Calculated properties

DFT (PBEsol) run on hydroxylated monoclinic HfO2(-111) slab carrying 2.3 bridging and 2.3 terminal OH groups per square nanometer, band of the antisymmetric C-H stretch of CH2 bonded to two C (one mode per cell) at the reacting site after the step O-H* + Ru(EtCp)(dmpd) → O-Ru(EtCp)* + Hdmpd (dmpd = 2,4-dimethylpentadienyl), 1.3 nm² supercell (remark: such values missed their lab check in r2SCAN+rVV10; the product may have lower forms) finished: harmonic wavenumber = 2976 cm-1
G0W0@ωB97X-D3(BJ)//ωB97X-D3(BJ) run on gaseous GeCl(OH)3, name: chlorotrihydroxygermane finished: binding energy of occupied level 1 (counted from the highest, with levels of like energy grouped) = 12.2 eV, binding energy of occupied level 2 (counted from the highest, with levels of like energy grouped) = 12.5 eV, binding energy of occupied level 3 (counted from the highest, with levels of like energy grouped) = 12.9 eV, binding energy of occupied level 4 (counted from the highest, with levels of like energy grouped) = 13.5 eV, binding energy of occupied level 5 (counted from the highest, with levels of like energy grouped) = 14.1 eV, binding energy of occupied level 6 (counted from the highest, with levels of like energy grouped) = 16.0 eV
r²SCAN ΔSCF on r²SCAN+rVV10 geometries run on amorphous InGaZnO4 with 6.9 OH per nm², surface Ga atom (bonded to 3 O, and to N of the adsorbate; 1.1 Å below the adsorbate-free surface's top heavy atom) beside the adsorbed product of the step O-Zr(C5H5)(NMe2)2* + H2O → O-Zr(C5H5)(NMe2)(OH)* + HNMe2 (earlier: ZrCp(NMe2)3 binds at O-H and loses NMe2 as HNMe2), coverage 0.86 per nm² (remark: its lab check passed, but had no case like this; one small patch, and a learned potential made the glass; the surface is metastable, as it has a lower form; the product may have lower forms) finished: core-level Ga 2p3/2 binding-energy shift (relative to the substrate's own line) = 0.21 eV, initial-state part of the Ga 2p3/2 shift (relative to the substrate's own line) = 0.04 eV, final-state (screening) part of the Ga 2p3/2 shift (relative to the substrate's own line) = 0.17 eV
LAK with a full core hole on r²SCAN geometries run on a-InGaO (In:Ga = 1:2), O atom (neighbours Ga at 1.86 Å (which has 5 O), Ga at 1.93 Å (5 O), In at 2.44 Å (6 O); 2.87 Å from the defect) at an O vacancy (charge +2; the missing O was bonded to 1 In and 2 Ga; nearest metals Ga at 2.1 Å, Ga at 2.4 Å, Ga at 2.8 Å, In at 3.2 Å and Ga at 3.4 Å) (remark: such values missed their lab check; a learned potential made the glass; includes a lasting rearrangement of the glass) finished: shift of the onset of the O K-edge absorption (relative to the same atom without the defect) = -0.75 eV, shift of the centroid of the O K-edge absorption (relative to the same atom without the defect) = -0.16 eV